DFT results

| Compound | System | Method | Remark | Result |
|---|---|---|---|---|
| two H at a single O vacancy site in amorphous In Ga Zn oxide with In, Ga and Zn in the atomic ratio 2:1:3 | site average | DFT (r2SCAN) | a learned potential made the glass; not checked against measurements | ΔE_r per H, empty vacancy (charge 0) + H2(g) → filled vacancy (charge 0), Fermi level at the conduction-band minimum, negative = exothermic 0.19 eV; ΔE_r per H, empty vacancy (charge +2) + H2(g) → filled vacancy (charge 0), Fermi level at the conduction-band minimum, negative = exothermic 0.58 eV |
| the gas-phase dissociation TaClBr → TaBr + Cl | - | PBE0-D3(BJ)//ωB97X-D3(BJ) | not checked against measurements; includes a large, rough spin-orbit shift; a ground state's spin is unsure | dissociation energy at 0 K 5.31 eV |